compound; space group; case; method; lowest ω_opt(Γ) (< 0 if imaginary) [cm-1]
Y₄AsSbBi₂; P2/m, #10; lattice parameters set to Sc₄AsSbBi₂ values; PBEsol; 62.42